Computed values

OH-terminated α-Al2O3(0001) with 15.3 bridging OH nm⁻², band of the antisymmetric C-H stretch of CH3 bonded to C (mixed with the antisymmetric C-H stretch of CH2 bonded to C and Zn; 2 modes per cell) at the reacting site after the step O-SiMe3* + ZnEt2 → O-ZnEt* + SiMe3Et (earlier: SiMe3(NMe2) binds at O-H and loses NMe2 as HNMe2), 1.4 nm² supercell | rev-vdW-DF2 (remark: the product may have lower forms) | average interatomic distance in the bonds that stretch 1.105 Å
α-cristobalite SiO2(101) with 4.9 single silanols per nm², band of the symmetric C-H stretch of CH3 bonded to N (6 modes per cell) at the reacting site after the step Al-O-H* + Hf(NMe2)4 → Al-O-Hf(NMe2)3* + HNMe2 (earlier: AlMe3 monomer binds at O-H and loses Me as CH4, then H2O replaces the grafted group's Me with OH, releasing CH4 (twice)), 1.6 nm² cell | r²SCAN+rVV10 (remark: the product may have lower forms) | average interatomic distance in the bonds that stretch 1.100 Å | Cartesian interatomic force constant along the bond 27.7 eV/Å²
pristine Rh(111) slab, band of the symmetric Rh-N stretch of NH bonded to N and two Rh (mixed with the skeletal bend at NH bonded to N and two Rh; skeletal bend at Rh bonded to N and 9 Rh; one mode per cell) at the reacting site after the step N2H4 → NHNH2* + H* (N2H4 dissociates at a bond to H), 1.0 nm² supercell | PBEsol (remark: the product may have lower forms) | average interatomic distance in the bonds that stretch 2.051 Å
otherwise hydrogen-covered silicon (110) face, band of the Si-Si stretch of SiH2 bonded to two Si (mixed with the Si-Si stretch of SiH3 bonded to Si; one mode per cell) at the reacting site before the step Si2H5* → SiH* + SiH4(g) (at two bonded surface atoms (Si-Si2H5 and Si-H)), 1.3 nm² supercell | rev-vdW-DF2 | average interatomic distance in the bonds that stretch 2.364 Å
aminated monoclinic HfO2(001), with 3.8 bridging NH2 and 3.8 bridging OH per nm², band of the antisymmetric Hf-O stretch of OH bonded to two Hf (mixed with the antisymmetric Hf-N stretch of NH bonded to three Hf; one mode per cell) at the reacting site after the step N-H* + HfCl4 → N-HfCl3* + HCl, 1.1 nm² cell | PBEsol (remark: the product may have lower forms) | average interatomic distance in the bonds that stretch 2.070 Å
bare Mo(110), band of the W-F stretch of F bonded to Mo and W (2 modes per cell) at the reacting site after the step WF6 → WF5* + F*, 1.1 nm² cell | r²SCAN+rVV10 (remark: the product may have lower forms) | average interatomic distance in the bonds that stretch 1.977 Å | Cartesian interatomic force constant along the bond 12.8 eV/Å²
pristine Ir(111) slab, band of the antisymmetric Co-C stretch of CH bonded to two C and Co (2 modes per cell) at the reacting site after the step CoCp(CO)2 → Co(C5H5)(CO)* + CO*, 1.0 nm² supercell | rev-vdW-DF2 (remark: the product may have lower forms) | average interatomic distance in the bonds that stretch 2.089 Å
(0001)-oriented β-Si3N4 with 6.0 NH2 and 6.0 NH surface species per nm², band of the Si-N stretch of NH2 bonded to Si (2 modes per cell) at the reacting site before the step N-H* + SiMe2(NMe2)2 → N-SiMe(NMe2)2* + CH4, 1.5 nm² supercell | rev-vdW-DF2 | average interatomic distance in the bonds that stretch 1.741 Å
germanium (100)-(2×1) surface with one OH group and one hydrogen atom per dimer and the groups lined up on one side of the row, band of the Ge-O stretch of OH bonded to Ge (2 modes per cell) at the reacting site after the step O-H* + Hf(NEtMe)4 → O-Hf(NEtMe)3* + HNEtMe, 1.3 nm² supercell | r²SCAN+rVV10 (remark: the product may have lower forms) | average interatomic distance in the bonds that stretch 1.807 Å | Cartesian interatomic force constant along the bond 19.1 eV/Å²
amorphous InGaZnO4 with 6.9 OH per nm², band of the O-H stretch of hydrogen-bonded OH bonded to two Zn (one mode per cell) at the reacting site before the step O-H* + O-SiH2(NHtBu)* → (O)2SiH2* + tBuNH2 (earlier: SiH2(NHtBu)2 binds at O-H and loses NHtBu as tBuNH2), 1.2 nm² cell | PBEsol (remark: one small patch, and a learned potential made the glass) | average interatomic distance in the bonds that stretch 0.987 Å
pristine Ru(0001) slab, band of the C-H stretch of CH3 bonded to Al and Ru (one mode per cell) at the reacting site after the step AlMe3 → AlMe2* + Me*, 1.0 nm² supercell | r²SCAN+rVV10 (remark: the product may have lower forms) | average interatomic distance in the bonds that stretch 1.100 Å | Cartesian interatomic force constant along the bond 28.5 eV/Å²
pristine Co(0001) slab, band of the Co-S stretch of S bonded to C and three Co (mixed with the motion of the slab's own bonds; the lower in wavenumber of 2 such; one mode per cell) at the reacting site after the step EtSH → SEt* + H* (EtSH dissociates at a bond to H), 0.8 nm² supercell | rev-vdW-DF2 (remark: the product may have lower forms) | average interatomic distance in the bonds that stretch 2.164 Å
GaN(0001) surface with 75% of the surface Ga sites terminated by OH and 25% by H2O, band of the O-H stretch of weakly hydrogen-bonded OH bonded to Ga (the higher in wavenumber of 2 such; one mode per cell), 1.0 nm² supercell | rev-vdW-DF2 (remark: the slab has an unscreened polarization field) | average interatomic distance in the bonds that stretch 0.974 Å
bare Si0.5Ge0.5(001)-2×1, band of the antisymmetric B-H stretch of BH2 bonded to Si (one mode per cell) at the reacting site after the step BH3(g) → BH2* + H* (at the two atoms of one dimer (bare Si and bare Si)), 2.5 nm² supercell | rev-vdW-DF2 (remark: the product may have lower forms) | average interatomic distance in the bonds that stretch 1.202 Å
zinc-blende ZnS(110), with one H2S for each top Zn, a third of them split into SH and H, band of the Hf-Cl stretch of Cl bonded to Hf (mixed with the Zn-S stretch of SH bonded to Hf and Zn; one mode per cell) at the reacting site after the step S-H* + HfCl4 → S-HfCl3* + HCl, 1.2 nm² cell | rev-vdW-DF2 (remark: the product may have lower forms) | average interatomic distance in the bonds that stretch 2.388 Å
hydroxylated hexagonal La2O3(0001), with 10.0 OH per nm², band of the Hf-O stretch of O bonded to Hf and three La (mixed with the La-O stretch of O bonded to Hf and three La; one mode per cell) at the reacting site after the step O-H* + HfCl4 → O-HfCl3* + HCl, 1.2 nm² cell | rev-vdW-DF2 (remark: one of several forms of this termination; the product may have lower forms) | average interatomic distance in the bonds that stretch 1.964 Å